First-principles data

Within r²SCAN, the (130) facet of Rh2ZrSi in Cmcm, no. 63 is found to have a WF of 4.2 eV.
The (112) facet of Zr2CoGa8 in P4/mmm, no. 123 (NM calculation) was studied in r²SCAN, where its WF equals 4.2 eV.